Tl3ScF6 in P21/c; r²SCAN; volume 19 Å³ per atom
hexagonal Rh₆HfB₃ in #186; r²SCAN; volume 12 Å³ per atom
tetragonal AlGa₂Ru₂Co in #123; r²SCAN; largest atomic moment 0.87 μB; magnetisation 0.00 T; size of the spin polarisation at Fermi level 0.0 %; lead of parallel spins over the best other order -26 meV per magnetic atom
rhombohedral TcN in #160; r²SCAN; bulk modulus 272 GPa
rhombohedral BiNa₂KCl₆ in #146; HSEsol; magnetic moment 0.0 μB per atom
orthorhombic Al₂NiCa in #63; r²SCAN; formation energy -0.5 eV per atom
La4PtO5 in P-3m1; GGA-PBE; formation energy -3.0 eV per atom
tetragonal Mn₂Sr₂As₂O in #115; r²SCAN; volume 22 Å³ per atom
monoclinic CrCaSiO₅ in #15; r²SCAN+U (remark: the magnetic order is undecided); largest atomic moment 1.74 μB; magnetisation 0.26 T; lead of parallel spins over the best other order 0.0 meV per magnetic atom
tetragonal Co₂RbSb₂ in #139; r²SCAN+rVV10; volume 25 Å³ per atom
monoclinic Cs₃BAsP in #9; HSE06; magnetic moment 0.0 μB per atom
half-Heusler MgNaP; r²SCAN; magnetic moment 0.0 μB per atom
cubic Rh₂HfMg in #225; GGA-PBE; density 10.46 g/cm³; cohesive energy 5.68 eV/atom; states at Fermi level 0.26 per eV per atom
trigonal ZnBaSbH in #156; GGA-PBE; volume 24 Å³ per atom
orthorhombic Al₂ClF₅ in #63; r²SCAN+rVV10; magnetic moment 0.0 μB per atom
tetragonal CrAlTl₂F₆ in #139; r²SCAN+U; largest atomic moment 3.48 μB; magnetisation 0.00 T; lead of parallel spins over the best other order -20 meV per magnetic atom